Computed values

Crystal & Symmetry & Case & Method & Result \\
\hline
Ti$_6$IrGa$_3$ & #11 & - & r2SCAN & ħω_p 1.51 eV; root mean square (RMS) electron velocity on the Fermi surface 1.67 ×10⁵ m/s; figure of merit ρ$_{0λ}$ 38.5 ×10⁻¹⁶ Ω m²; min. plasma freq. 1.42 eV; Drude plasma energy (maximum over directions) 1.64 eV; electrical resistivity times electron mean free path (ρ·λ) for transport along the best axis 33.2 ×10⁻¹⁶ Ω m² \\
SrPd2F8 & C2/m & - & r2SCAN & n(Pd 4d) per atom summed over filled states 7.9; VBM-referenced center of mass of the occupied Pd 4d partial DOS -2.44 eV; n(F 2p) per atom summed over filled states 5.6; VBM-referenced center of mass of the occupied F 2p partial DOS -3.01 eV \\
Lu$_3$Ni$_6$Si$_2$ & #229 & - & r2SCAN & minimum Ni–Si interatomic distance 2.36 Å; minimum Lu–Ni interatomic distance 2.76 Å \\
C$_7$H$_8$N$_2$O$_4$S & #2 & - & r2SCAN+rVV10 & bandgap pressure coefficient α$_P$ -115 meV/GPa; calculated dE_g/d ln V 1.58 eV; calculated change in the smallest direct energy gap per unit volumetric strain 1.47 eV; bulk modulus under hydrostatic loading 13.8 GPa \\
CdZn$_4$Se$_5$ & #119 & - & r2SCAN shifted to the HSE06 gap & calculated optical absorption onset relative to E$_g$ 0.05 eV; direct absorption edge (α = 10 μm⁻¹) 3.46 eV; direct optical absorption coefficient α at λ = 589 nm 0.00 per μm; theoretical maximum power conversion efficiency of a 0.5 μm thick solar cell from direct absorption 18.7 % \\
C$_5$NCl$_5$ & #7 & - & r2SCAN+rVV10 & B/G 1.99; P-wave velocity V$_P$ 3.23 km s⁻¹; sound velocity v$_T$ (shear mode) 1.77 km s⁻¹; average sound speed v$_{avg}$ 1.97 km s⁻¹; Debye temperature (Θ$_D$) 225 K; κ$_L$,min 0.55 W/(m K) \\
Ca$_2$Cu$_2$Al$_3$ & #12 & - & r2SCAN & shear modulus of elasticity 43.3 GPa; Young's modulus E 106 GPa; Poisson's ratio 0.22; theoretical density 3.49 g/cm³; bulk modulus under hydrostatic loading 62.0 GPa; universal anisotropy index A^U 0.53 \\
Na$_3$MnCl$_6$ & #14 & - & r2SCAN+U shifted to the HSE06 gap & long-wavelength refractive index 1.80; ε$_∞$ 3.25; n at 589 nm 1.85; long-wavelength Δn 0.146; birefringence at a wavelength of 589 nm 0.311; direct absorption edge (α = 1 μm⁻¹) 1.91 eV \\
MgPd7Te2 & I4/mmm & - & r2SCAN & Im ε$_{inter}$ at ħω = 3 eV 10; Im ε$_{inter}$ at ħω = 5 eV 4.5 \\
CsCrUS$_4$ & #2 & - & HSE06 & calculated VBM–CBM gap 1.6 eV \\
Pd$_3$AgSb$_8$ & #148 & - & r2SCAN & colour parameter L* 83; CIELAB a* 0.00; b* (CIELAB color) -2; CIELAB chroma C* 2 \\
Cu$_2$Ga$_2$Te$_3$Se & #5 & - & r2SCAN+rVV10 shifted to the HSE06 gap & long-wavelength refractive index 3.13; ε$_∞$ 9.77; n at 589 nm 3.82; long-wavelength Δn 0.052; birefringence at a wavelength of 589 nm 0.168; direct absorption edge (α = 1 μm⁻¹) 1.42 eV \\
Mg7(HPO4)4(PO4)2 & P-1 & - & r2SCAN & conduction-band effective mass 0.49 m₀ \\
Ag$_6$BrF$_7$ & #146 & - & r2SCAN & average partial charge on silver by Bader partitioning 0.88 e; average partial charge on bromine by Bader partitioning -0.23 e; average partial charge on fluorine by Bader partitioning -0.72 e \\
V$_7$Fe$_6$ & #166 & - & r2SCAN & orbital-resolved DOS at E$_F$ for V 3d (eV⁻¹ per V atom) 0.96; orbital-resolved DOS at E$_F$ for Fe 3d (eV⁻¹ per Fe atom) 0.53 \\
Cs3Y3USe8 & R-3m & - & r2SCAN+rVV10 & n(Se 4p) per atom summed over filled states 4.8; VBM-referenced center of mass of the occupied Se 4p partial DOS -2.45 eV \\
CeNa₃F₇ & Cm, monoclinic & - & r2SCAN & V/N 15 Å³/atom \\
Cs2SrCd2S4 & C2/m & - & r2SCAN+rVV10 & V/N 30 Å³/atom \\
NaPuWO4(SO4) & I-4 & - & r2SCAN & ΔE$_{hull}$ 17 meV per atom; atomisation energy per atom 5.55 eV/atom; theoretical density 6.59 g/cm³; SOC-corrected formation energy -2.365 eV/atom \\
Sn3As4 & C2/m & - & r2SCAN+rVV10 & orbital-resolved DOS at E$_F$ for Sn 5s (eV⁻¹ per Sn atom) 0.12; orbital-resolved DOS at E$_F$ for Sn 5p (eV⁻¹ per Sn atom) 0.19; orbital-resolved DOS at E$_F$ for As 4s (eV⁻¹ per As atom) 0.032; orbital-resolved DOS at E$_F$ for As 4p (eV⁻¹ per As atom) 0.27 \\
Ba$_3$ZnSb$_2$O$_9$ & #164 & 121Sb Mössbauer effect & r2SCAN & Sb IS vs. InSb 7.60 mm/s; electric quadrupole interaction parameter eQV_zz for antimony -2.26 mm/s; electric field gradient V$_{zz}$ at Sb 5.15 ×10²¹ V/m²; quadrupole asymmetry parameter for antimony 0.00 \\
Ac$_3$CrN$_5$ & #140 & - & r2SCAN & ΔE$_{hull}$ 0.0 meV per atom; atomisation energy per atom 5.54 eV/atom; theoretical density 9.13 g/cm³; SOC-corrected formation energy -1.316 eV/atom \\
Mg$_5$Au$_2$Sn$_2$ & #64 & - & r2SCAN & optical dielectric constant (real part, 633 nm) -25; absorptive part ε$_2$ of the complex permittivity for 633 nm light 26 \\
La$_8$SbP$_3$Te$_4$ & #166 & - & r2SCAN+rVV10 & occupied Sb 5p band centre relative to E$_F$ -2.36 eV; n(P 3p) per atom summed over filled states 3.8; occupied P 3p band centre relative to E$_F$ -2.63 eV; n(Te 5s) per atom summed over filled states 1.6; occupied Te 5s band centre relative to E$_F$ -11.82 eV; n(Te 5p) per atom summed over filled states 4.4 \\